HSE06 run on zinc-blende gallium(III) phosphide, oxygen atom occupying a phosphorus lattice site next to an oxygen atom occupying a phosphorus lattice site (OP–OP) finished: binding energy of the complex (energy cost of separating the pair) for Fermi level at the valence band maximum = 0.00 eV, binding energy of the complex (energy cost of separating the pair) for Fermi level at the conduction band minimum = 0.26 eV
r²SCAN run on rhombohedral lithium tantalate in R3c, migration of the vanadium interstitial, charge state +5 (remark: The lowest form's or the saddle's largest moves, in the smaller cell and then in HSE06, add up to over 0.8 Å, so HSE06's value is less sure) finished: 3D migration barrier = 3.21 eV